Calculated properties

We ran DFT-r2SCAN on a Ga atom (bonded to 4 O at 1.82 to 1.86 Å) in a-InGaZnO4 (cooling rate 270 K/ps) (pristine, quenched model 5) (remark: such values missed their lab check; a learned potential made the glass) and found that its quadrupole coupling C_Q of ⁷¹Ga is 15.4 MHz and its field-gradient asymmetry η is 0.68.